Simulation summary

Compound & Space group & Method & Result \\
\hline
C12H13NO3 & P21 & hybrid DFT (HSE06) & computed smallest direct gap 4.29 eV; computed band gap with SOC 4.27 eV \\
MgGaRhO4 & P4122 & hybrid DFT (HSE06) & computed smallest direct gap 3.73 eV; computed band gap with SOC 3.72 eV \\
CaEu4F10 & Immm & hybrid DFT (HSE06) & computed smallest direct gap 2.54 eV \\
Ba7Ti(BO3)6 & R-3 & DFT (r2SCAN) & computed smallest direct gap 3.09 eV \\
TlInPaBr6 & P-31c & hybrid DFT (HSE06) & computed smallest direct gap 3.31 eV \\
Na2CdPt2O6 & C2/m & hybrid DFT (HSE06) & computed smallest direct gap 3.40 eV; computed band gap with SOC 3.15 eV; computed min. direct gap (incl. SOC) 3.38 eV \\
YbCd(OH)2Cl2 & P3m1 & hybrid DFT (HSE06) & computed smallest direct gap 0.39 eV \\
HfVRhAl & F-43m & hybrid DFT (HSE06) & computed smallest direct gap 1.38 eV; computed band gap with SOC 1.19 eV \\
VO(SO4)·6H2O & P-1 & hybrid DFT (HSE06) & computed smallest direct gap 4.49 eV \\
Fr2LiAl3F12 & R-3m & DFT (r2SCAN) & computed smallest direct gap 8.06 eV; computed band gap with SOC 7.89 eV; computed min. direct gap (incl. SOC) 7.89 eV \\
K3UI2Br6 & C2/m & hybrid DFT (HSE06) & computed smallest direct gap 1.55 eV \\
LiTlPaCl6 & P-31c & hybrid DFT (HSE06) & computed smallest direct gap 3.40 eV \\